- α-AlF3(01-12) with one added AlF3 unit, reaction Al(PMe3)* + 3 F* → AlF3(PMe3)(g) at the added Al atom (originally bonded to 5 F), 1.92 nm² cell: HSE06-D3(BJ)//r2SCAN+rVV10 (remark: not checked against measurements; a state may be metastable) desorption energy (E_des) of the etch product 2.51 eV
- fluorinated α-phase Al2O3(0001) with 10.2 F per square nanometre, reaction Al(OCH3)2* + F* → Al vacancy + AlF(OCH3)2(g) at a top Al atom (originally bonded to 3 F and 3 O), 1.37 nm² supercell with the surface rebuilt: RPBE//r2SCAN+rVV10 (remark: not checked against measurements; the starting site has a lower form; the surface has many rebuilt forms, and lower ones may exist) desorption energy (E_des) of the etch product 3.84 eV
- clean a-HfO2, reaction Hf(HCOO)4* + 4 H* (on O) → Hf vacancy holding 4 H + Hf(HCOO)4(g) at a top Hf atom (originally bonded to 5 O), periodic surface cell, 1.19 nm² in area: ωB97M-V//r2SCAN+rVV10 (remark: not checked against measurements; a state may be metastable; one patch of a glass that a learned potential made) desorption energy (E_des) of the etch product 3.65 eV
- HfF4(100) with a single HfF4 unit added, reaction HfCl3* + F* → HfFCl3(g) at the added Hf atom (originally bonded to 6 F), periodic surface cell, 1.52 nm² in area: HSE06-D3(BJ)//r2SCAN+rVV10 (remark: not checked against measurements) desorption energy (E_des) of the etch product 1.57 eV
- HfF4(100), reaction Hf(acnac)2* + 2 F* → Hf vacancy + HfF2(acnac)2(g) (acnac = 4-iminopent-2-en-2-olate) at a top Hf atom (originally bonded to 6 F), periodic surface cell, 1.52 nm² in area: RPBE//r2SCAN+rVV10 (remark: not checked against measurements; a state may be metastable) desorption energy (E_des) of the etch product -0.53 eV
- NiCl2(10-14), reaction NiI* + Cl* → Ni vacancy + NiClI(g) at a top Ni atom (originally bonded to 5 Cl), periodic surface cell, 1.44 nm² in area: rev-vdW-DF2//r2SCAN+rVV10 (remark: not checked against measurements) desorption energy (E_des) of the etch product 2.74 eV